Simulation summary

compound & space group & system & expt. & functional & remark & electron affinity [eV] \\
\hline
CaSrSTe & No. 160 & (11-20) facet, 11.0 Å thick layer & - & PBE & - & 2.56 \\
AlB2N3 & Imm2 & (100) surface, 6.8 Å film & - & LAK & - & 2.99 \\
GaSe & - & Pb substituting for Ga (PbGa) in a sheet, biaxial ε$_∥$ = +2%, doping level 1 in 18 & - & HSE06 & - & 4.23 \\
Sn3S4Se2 & C2/m & sheet, 1 layer & - & PBE+D3(BJ) & - & 5.17 \\
CdTe & - & slab cut parallel to the (10-10) plane, ≈12-Å-thick layer & - & PBE & - & 4.13 \\
TiSi$_3$C$_4$ & No. 156 & (11-20) facet, 7.8 Å thick layer & - & HSE06 & - & 3.73 \\
1T-HfS$_2$ & No. 164 & two-dimensional crystal, 1-layer slab & - & PBE & - & 5.24 \\
SnPbO$_2$ & No. 99 & two-dimensional crystal, 1-layer slab & - & rev-vdW-DF2 & doubtful & 2.12 \\
CdMgSTe & No. 160 & (11-20) facet, 6.5 Å thick layer & - & RPBE+D3 & - & 3.56 \\
β-HgCu$_2$I$_4$ & - & (101) facet, 16.7 Å thick layer & - & LDA & - & 4.73 \\
ZB InP & - & (110) facet, 12.5 Å thick layer & electron affinity = 4.38 eV (single crystal, (110) face, photoelectric threshold minus gap) & PBE & - & 4.08 \\
Sc$_2$Sb$_2$S$_3$Te$_3$ & No. 8 & two-dimensional crystal, 1-layer slab & - & PBE+D3(BJ) & - & 4.21 \\
SnGeSi$_4$ & No. 44 & (010) facet, hydrogen-terminated film, 6.0 Å thick & - & PBEsol & - & 3.55 \\
Sb$_2$Se$_2$Te & No. 166 & two-dimensional crystal, number of layers: 2 & - & r²SCAN+D4 & doubtful: the k-points may have missed a band edge, or a crossing of bands & 4.63 \\
scacchite (MnCl$_2$) & - & two-dimensional crystal, number of layers: 2 & - & LDA & not the ground state & 5.11 \\
CsBSe$_3$ & No. 14 & (001) facet, 8.9 Å thick layer & - & PBE0@PBE & - & 2.15 \\
CuCaP & No. 194 & (11-20) facet, 8.0 Å thick layer & - & PBEsol & - & 2.91 \\
cubic ZrOS & - & (001) facet, 5.6 Å thick layer & - & HSE06@PBE & - & 2.53 \\
zinc-blende MgSe & No. 216 & (110) facet, 12.6 Å thick layer & - & HSE06@PBE & - & 3.18 \\
GaAl$_7$Te$_4$Se$_4$ & - & two-dimensional crystal & - & PBE0@PBE & doubtful & 3.08 \\
TiO$_2$ & No. 62 & (001) facet, 9.0 Å thick layer & TiO2 (rutile, P42/mnm): electron affinity = 3.9 eV (approximate) & r²SCAN & - & 3.84 \\
Zr3S4Se2 & - & neutral Se vacancy in a sheet, 27-atom cell & - & HSE06 & doubtful & 4.74 \\
ordered Sb2S0.5Se0.5Te2 & Pm & nanosheet, 2 monolayers & - & PBE+D3(BJ) & doubtful & 5.09 \\
CrVBr$_3$Cl$_3$ & - & two-dimensional crystal & - & PBE & doubtful & 5.49 \\